Crystal & Symmetry & Method & Bulk modulus K [GPa] \\
\hline
Ba2PI & R-3m & r2SCAN+rVV10 & 30 \\
parkerite-type Rh$_{3}$Bi$_{2}$Se$_{2}$ & - & r2SCAN meta-GGA & 54 \\
Ba$_{2}$SbBr & R-3m, no. 166 & r2SCAN+rVV10 & 24 \\
SrAg$_{2}$Sn$_{2}$ & I4/mmm, no. 139 & r2SCAN meta-GGA & 58 \\